{"compound": "a shorted capacitor of polar (Pca21) ZrO2 (111) between Ru(0001) electrodes", "system": "6 cation planes thick, hcp Ru strained to fit the film, abrupt single-domain model, polarization counted from cubic fluorite, with 1/2 O removed and 1/2 N added for each outermost cation at its top interface, polarized away from the top interface", "method": "RPBE on r²SCAN+rVV10 geometries", "remark": "the same calculation in HSE06 missed its lab check", "Φ_n (P pointing away from the interface) [eV]": 1.36, "E_C − E_F at the interface that the polarisation points towards [eV]": 1.64, "p-type SBH (polarization away from the interface) [eV]": 2.56, "depth of the valence-band maximum below the electrode Fermi level (P toward the interface) [eV]": 2.27}
{"compound": "MFM capacitor at V = 0 (film: Pca21 Hf0.5Zr0.5O2 (111), both electrodes: Ru (0001))", "system": "6 cation planes thick, ordered alloy, hcp Ru strained to the oxide's in-plane lattice, abrupt single-domain model, P relative to fluorite (cubic), top Ru electrode with its interface plane replaced by Mo, P toward the top interface", "method": "TASK on r²SCAN+rVV10 geometries", "remark": "the same calculation in HSE06 missed its lab check", "Φ_n (P pointing away from the interface) [eV]": 2.12, "E_C − E_F at the interface that the polarisation points towards [eV]": 1.58, "p-type SBH (polarization away from the interface) [eV]": 3.20, "depth of the valence-band maximum below the electrode Fermi level (P toward the interface) [eV]": 3.74}
{"compound": "a shorted capacitor of wurtzite Al0.67Sc0.33N (0001) between Ti-ended TiN(111) electrodes", "system": "8 cation planes thick, ordered alloy with zigzag chains of the rarer cation, rock-salt TiN strained to fit the film, abrupt single-domain model, with W in place of the metal of the electrode's first plane at its top interface, polarized away from the top interface", "method": "r²SCAN+rVV10", "remark": "the same calculation in HSE06 missed its lab check; the electrode is strained by up to 5.6%; an electrode reconstructed", "Φ_n (P pointing away from the interface) [eV]": 0.74, "E_C − E_F at the interface that the polarisation points towards [eV]": 1.72, "p-type SBH (polarization away from the interface) [eV]": 2.65, "depth of the valence-band maximum below the electrode Fermi level (P toward the interface) [eV]": 1.67}
{"compound": "tetragonal (P4mm) BaTiO3(001) sandwiched between short-circuited Ag(001) electrodes", "system": "17 cation planes, terminated by TiO2, fcc Ag electrodes lattice-matched to the film by strain, abrupt single-domain supercell", "method": "PBEsol in Quantum ESPRESSO on r²SCAN+rVV10 geometries", "remark": "the same calculation in HSE06 missed its lab check; sensitive to the k-mesh; sensitive to spin; carriers spilled into the film in r2SCAN+rVV10, so barriers and fields reflect a pinned band edge, not the interface", "Φ_n (P pointing away from the interface) [eV]": -0.21, "E_C − E_F at the interface that the polarisation points towards [eV]": -0.29, "p-type SBH (polarization away from the interface) [eV]": 2.01, "depth of the valence-band maximum below the electrode Fermi level (P toward the interface) [eV]": 2.09}
{"compound": "polar o-phase (Pca21) Hf0.5Zr0.5O2(001) with RuAl(110) top and bottom contacts shorted together", "system": "8 cation planes thick, ordered alloy, CsCl-type RuAl strained to fit the film, abrupt single-domain model, polarization counted from cubic fluorite, with 1/2 O removed and 1/2 N added for each outermost cation at its top interface, polarized away from the top interface", "method": "RPBE on r²SCAN+rVV10 geometries", "remark": "the same calculation in HSE06 missed its lab check", "Φ_n (P pointing away from the interface) [eV]": 1.45, "E_C − E_F at the interface that the polarisation points towards [eV]": 1.48, "p-type SBH (polarization away from the interface) [eV]": 2.70, "depth of the valence-band maximum below the electrode Fermi level (P toward the interface) [eV]": 2.67}
{"compound": "FE Hf0.5Zr0.5O2(111) (Pca2_1) between (111)-oriented platinum plates with no voltage across them", "system": "6 cation planes thick, ordered alloy, fcc Pt strained to fit the film, abrupt single-domain model, polarization counted from cubic fluorite, with Nb in place of all the outermost cations and 1/2 O added for each outermost cation at its top interface, polarized toward the top interface", "method": "r²SCAN+rVV10", "remark": "the same calculation in HSE06 missed its lab check; an electrode reconstructed; rough, as the potential in the film isn't linear; the film became distorted at an interface", "Φ_n (P pointing away from the interface) [eV]": 2.48, "E_C − E_F at the interface that the polarisation points towards [eV]": 1.96, "p-type SBH (polarization away from the interface) [eV]": 2.15, "depth of the valence-band maximum below the electrode Fermi level (P toward the interface) [eV]": 2.68}
{"compound": "parallel-plate capacitor of wurtzite-type Al0.67Sc0.33N(0001) with both Pt(111) plates grounded", "system": "8 cation planes, ordered alloy with zigzag chains of the minority cation, fcc Pt strained to the film, abrupt single-domain model, first metal plane of the top electrode replaced by Ti, polarization pointing toward the top interface", "method": "PBEsol with a finer k-mesh on r²SCAN+rVV10 geometries", "remark": "the same calculation in HSE06 missed its lab check; an electrode reconstructed", "Φ_n (P pointing away from the interface) [eV]": 1.40, "E_C − E_F at the interface that the polarisation points towards [eV]": 0.61, "p-type SBH (polarization away from the interface) [eV]": 1.19, "depth of the valence-band maximum below the electrode Fermi level (P toward the interface) [eV]": 1.98}
{"compound": "a shorted capacitor of polar (Pca21) Hf0.5Zr0.5O2 (001) between Ti-ended TiN(111) electrodes", "system": "8 cation planes thick, ordered alloy, rock-salt TiN strained to fit the film, abrupt single-domain model, polarization counted from cubic fluorite, with Sc in place of all the outermost cations and 1/2 O removed for each outermost cation at its top interface, polarized away from the top interface", "method": "r²SCAN+rVV10", "remark": "the same calculation in HSE06 missed its lab check; the film became distorted at an interface", "Φ_n (P pointing away from the interface) [eV]": 1.97, "E_C − E_F at the interface that the polarisation points towards [eV]": 0.39, "p-type SBH (polarization away from the interface) [eV]": 2.62, "depth of the valence-band maximum below the electrode Fermi level (P toward the interface) [eV]": 4.20}